First-principles data

Crystal	System	Theory	Compression modulus [GPa]	observed
body-centered cubic K	pressurized to 6 GPa	DFT (PBEsol)	21	K (Im-3m) at ambient pressure: bulk modulus = 3.2 GPa (isothermal)